{"compound": "C–H bond scission in adsorbed ethylcyclopentadienyl to give cyclo[C(CHCH₃)CHCHCHCH]* + H* on Ru(10-11)", "method": "RPBE//rev-vdW-DF2", "energy barrier for the surface reaction from the adsorbed initial state [eV]": 0.06}
{"compound": "the reaction SiH2OC(CH3)(CHC(CH3)(O))* → SiHOC(CH3)(CHC(CH3)(O))* + H* on Ir(211)", "method": "RPBE//rev-vdW-DF2", "remark": "a pose with a barely broken bond is lower; the saddle is mainly another motion than the bond's breaking", "energy barrier for the surface reaction from the adsorbed initial state [eV]": 0.28}
{"compound": "dissociation AlH₂(Me-amd)* → AlH₂* + Me-amd* on the Al/Ir-terminated IrAl(110) surface", "system": "Me-amd: N,N'-dimethylacetamidinate", "method": "RPBE//rev-vdW-DF2", "remark": "a bond is so stretched that an adsorbate may be little more than its pieces; the barrier may be far too high, as the path may not begin at the reactant's lowest pose; DFT didn't follow the whole path", "energy barrier for the surface reaction from the adsorbed initial state [eV]": 2.43}
{"compound": "the reaction SiF4* → SiF3* + F* on Mo(321)", "method": "r2SCAN+rVV10//rev-vdW-DF2", "remark": "the same calculation in rev-vdW-DF2 missed its lab check; the saddle is mainly another motion than the bond's breaking", "energy barrier for the surface reaction from the adsorbed initial state [eV]": 0.09, "transition-state energy referenced to the vapor-phase reactant [eV]": -0.34}
{"compound": "reaction chain-C6* → 2 CCC* on Co/Si-terminated CoSi(100)", "system": "chain-C6: a chain of bare carbon atoms", "method": "rev-vdW-DF2", "remark": "this method missed its lab check; the barrier may be far too high, as the path may not begin at the reactant's lowest pose", "energy barrier for the surface reaction from the adsorbed initial state [eV]": 1.67}
{"compound": "decomposition of surface-bound CH₂CCCHCHCHCO to surface-bound CH₂CCCHCHCHC and oxygen adatom on Rh(211)", "method": "rev-vdW-DF2", "remark": "this method missed its lab check", "energy barrier for the surface reaction from the adsorbed initial state [eV]": 0.86}
{"compound": "the reaction W((CH3)3CN)(N(CH3)2)2* → W(N(CH3)2)2* + (CH3)3CN* on W(110)", "method": "r2SCAN+rVV10//rev-vdW-DF2", "remark": "the same calculation in rev-vdW-DF2 missed its lab check", "energy barrier for the surface reaction from the adsorbed initial state [eV]": 1.09}
{"compound": "dissociation of adsorbed TiCl₂ into TiCl* and Cl* on Si-terminated C54 TiSi₂(111)", "method": "RPBE//rev-vdW-DF2", "energy barrier for the surface reaction from the adsorbed initial state [eV]": 0.38}